First-principles data

Compound & Symmetry & System & Theory & Remark & Formation energy [eV/atom] \\
\hline
monoclinic SnHfSi2O7 & C2 & - & PBEsol & - & -2.72 \\
tetragonal Ba4Sr3CaBi4 & I-42m & - & r2SCAN & - & -0.88 \\
HfRh6SiP3 & P-6 & - & PBEsol & - & -0.93 \\
monoclinic Hf3Zr3Ga2O2 & Cm & - & SevenNet-l3i5 (machine-learned potential) & doubtful: it relaxed to a cell whose proportions differ from the given one's by over 8% & -1.28 \\
orthorhombic Ca2SnS2O2 & Pbam & - & PBEsol & - & -1.83 \\
tetragonal HfPdCu & I4mm & - & r2SCAN+SOC & doubtful: it includes the strain energy of another functional's geometry & -0.55 \\
triclinic K2Sn4Se5S3 & P1 & - & HSE06 & - & -0.68 \\
monoclinic Rb2MgZn2Se4 & C2/m & - & HSE06 & - & -1.15 \\
monoclinic Mo3Re2S7Te3 & Cm & freestanding sheet, layer count 1 & SOGGA & doubtful: it includes the strain energy of another functional's geometry & -0.54 \\
orthorhombic Zr2V3IrGa2 & Imm2 & - & r2SCAN & doubtful & -0.27 \\
orthorhombic Hf4Ir4Co2Ni2Al3Ga & Fmm2 & - & PBEsol & - & -0.77 \\
AgBi2F8 & C2/m & - & GAM & doubtful: it includes the strain energy of another functional's geometry & -2.17 \\
monoclinic Na3HClF & C2/m & - & r2SCAN+D3(BJ) & doubtful: it includes the strain energy of another functional's geometry & -1.74 \\
rhombohedral LaRh2CoGa4 & R-3m & - & SevenNet-0 (machine-learned potential) & - & -0.63 \\
La2Y6Ag3Au & I4mm & - & MACE-MPA-0 (machine-learned potential) & - & -0.30 \\
wurtzite-derived Mg2SbN3 & - & - & r2SCAN & - & -0.53 \\
MgY5Sc4 & P4/mmm & - & WC & doubtful: it includes the strain energy of another functional's geometry & 0.03 \\
orthorhombic La2OSe2 & Cmcm & - & vdW-DF-cx & doubtful: it includes the strain energy of another functional's geometry & -2.53 \\
monoclinic CaPb4Te2Se3 & Cm & - & PET-OMat-S (machine-learned potential) & - & -0.76 \\
monoclinic Zn6S2SeTe3 & Cm & - & HSE06 & - & -0.72 \\
cubic SrPd4In & F-43m & - & r2SCAN+D3(BJ)-ATM & - & -0.53 \\
Y4HfN5 & I4/m & - & LDA & doubtful: it includes the strain energy of another functional's geometry & -2.37 \\
tetragonal MnFe2Co3 & P4/mmm & - & MACE-MPA-0 (machine-learned potential) & - & -0.05 \\
monoclinic Ag2InSe2S & Cc & - & SCAN+rVV10 & doubtful: it includes the strain energy of another functional's geometry & -0.28 \\
cubic VMnAl2 & F-43m & - & HSE06 & doubtful: it includes the strain energy of another functional's geometry & 0.16 \\
trigonal Ge5Si & P31m & - & MS1 & - & 0.03 \\
orthorhombic InPd4Sb3 & Imm2 & - & LDA & doubtful: it includes the strain energy of another functional's geometry & -0.40 \\
MgHgSe2 & Cm & - & OFR2 & doubtful: it includes the strain energy of another functional's geometry & -0.75 \\
orthorhombic ScAu2Si & Cmcm & - & r2SCAN+SOC & doubtful: it includes the strain energy of another functional's geometry & -0.64 \\
trigonal Sc2Hf3N4 & P-3m1 & - & r2SCAN & - & -1.89 \\
tetragonal Y2Rh4AlGe3 & P-4m2 & - & PBEsol & - & -0.92 \\
Cu4ZnHgGe2S2Se6 & Cm & - & WC & doubtful: it includes the strain energy of another functional's geometry & -0.26 \\